Computed values

DFT (r2SCAN) run on Cl6CsPb2Tl (R3) (remark: without LO-TO splitting) finished: highest phonon wavenumber at q = 0 (without LO–TO splitting) = 245 1/cm
LC-ωPBE run on Ca2BiIO6 (R3) (remark: without LO-TO splitting) finished: highest phonon wavenumber at q = 0 (without LO–TO splitting) = 793 1/cm
PET-MAD-S 1.6 (machine-learned potential) run on ordered LaW2Si0.5Ge1.5C (I4mm) (remark: without LO-TO splitting) finished: highest phonon wavenumber at q = 0 (without LO–TO splitting) = 742 1/cm
rev-vdW-DF2 run on Al2BP3 (Immm) finished: volume per atom = 14.1 Å3/atom
DFT (r2SCAN) run on GaIn5 (C2/m) (remark: without LO-TO splitting) finished: highest phonon wavenumber at q = 0 (without LO–TO splitting) = 125 1/cm
PET-OMAD-S (machine-learned potential) run on cubic diamond (C), strained +1.5% in shear between [110] and [001] finished: strain energy per atom = 2.052 meV atom⁻¹, tangential stress = 7.899 GPa
DFT (r2SCAN) run on O8Pb3Zr (C222) finished: volume per atom = 15.6 Å3/atom
DFT (LDA) run on In4GaPAs4 (R3m) (remark: doubtful: it includes the strain energy of another functional's geometry) finished: ΔHf = -0.23 eV atom⁻¹
PET-OMat-S+D3(BJ) (machine-learned potential) run on ordered Ba0.5Sr0.5Al2S2Se2 (C222) finished: ΔHf = -1.42 eV atom⁻¹
DFT-PBEsol run on Al3AsSb2 (Imm2) (remark: doubtful) finished: ⟨ε∞⟩ = 11.32, lattice thermal conductivity at room temperature, averaged over x, y and z = 30.80 W m⁻¹ K⁻¹, average κL at room temperature (isotopically pure) = 31.31 W m⁻¹ K⁻¹, direction-averaged n(0) = 3.364
DFT-PBEsol run on Ir2Mg3 (P-3m1) finished: volume per atom = 17.9 Å3/atom
AM05 run on Mn2W (C2/m) finished: DOS within ~0.2 eV of EF = 1.110 states/eV per atom, spin polarization around the Fermi energy = 46.84 %, largest local magnetic moment (spin contribution) = 1.824 μ_B